Calculated properties

At the ωB97M-V/SMD//B3LYP-D4 level, TS1 for Cd–Te cleavage by H3PO4 in the CdTe cluster model Cd(OH)(H2O)2-TeH in aqueous solution (3 further explicit waters, etchant at 1 mol/L, a path on which the metal first binds the new group; at this point: Cd-O forms) shows a Cd-Te Wiberg bond order (bond to the leaving group) of 0.42, an intrinsic atomic orbital charge on the central Cd of 1.45 e, an intrinsic atomic orbital charge on the leaving Te of -0.68 e and a Cd-O Wiberg bond order (forming bond) of 0.04.